β-ZrF$_{4}$(100) with one extra ZrF$_{4}$ unit, reaction Zr(dmae)3* + F* → ZrF(dmae)3(g) (dmae = 2-dimethylaminoethoxide) at the added Zr atom (originally bonded to 6 F), 1.54 nm^2 surface supercell; HSE06-D3(BJ)//r²SCAN+rVV10 (remark: not checked against measurements); E$_{des}$(etch product): 3.58 eV
fluorinated ($\bar{1}$11) facet of m-ZrO$_{2}$ carrying 18.0 F per square nanometre, reaction Zr(PMe3)* + 4 F* → Zr vacancy + ZrF4(PMe3)(g) at a top Zr atom (originally bonded to 6 F; already out on the surface, 6.4 Å from its lattice site), 1.33 nm² cell of a rebuilt version of the surface; HSE06-D3(BJ)//r²SCAN+rVV10 (remark: not checked against measurements; a state may be metastable; the surface has many rebuilt forms, and lower ones may exist; the surface is metastable, as it has a lower form); E$_{des}$(etch product): 3.28 eV
BaF$_{2}$(111) surface, reaction Ba(PMe3)* + 2 F* → Ba vacancy + BaF2(PMe3)(g) at a top Ba atom (originally bonded to 7 F), 1.48 nm^2 surface supercell; HSE06-D3(BJ)//r²SCAN+rVV10 (remark: not checked against measurements); E$_{des}$(etch product): 5.89 eV
GaF3(01-12) at its sixfold site, reaction Ga(OCH3)3* → Ga vacancy + Ga(OCH3)3(g) at a top Ga atom (originally bonded to 6 F), 2.01 nm² cell; RPBE//r²SCAN+rVV10 (remark: not checked against measurements; a state may be metastable); E$_{des}$(etch product): 1.77 eV
α-AlF3(11-20), reaction AlI3* → Al vacancy + AlI3(g) at a top Al atom (originally bonded to 5 F), 1.39 nm² cell; HSE06-D3(BJ)//r²SCAN+rVV10 (remark: not checked against measurements; a state may be metastable); E$_{des}$(etch product): 2.55 eV
HfF$_{4}$(100) carrying one additional HfF$_{4}$ formula unit, reaction Hf(Me2amd)3* + F* → HfF(Me2amd)3(g) (Me2amd = N,N'-dimethylacetamidinate) at the added Hf atom (originally bonded to 6 F), 1.52 nm^2 surface supercell; r²SCAN+rVV10 (remark: not checked against measurements; a state may be metastable); E$_{des}$(etch product): 3.61 eV
FeF$_{3}$(01$\bar{1}$2), fivefold site, reaction Fe(CH3)* + 2 F* → Fe vacancy + FeF2(CH3)(g) at a top Fe atom (originally bonded to 5 F), 1.33 nm^2 surface supercell; r²SCAN+rVV10 (remark: not checked against measurements; its electronic state is in doubt); E$_{des}$(etch product): 4.52 eV